DFT results

When the rubidium niobium chloride RbNbCl₆ (R3̄m) is calculated with HSE06, the energy of formation is -1.60 eV/atom.
We ran HSE06 on AgTeF₆ (Fm3̄m) (remark: doubtful: it includes the strain energy of another functional's geometry) and found that its energy of formation is -1.76 eV/atom.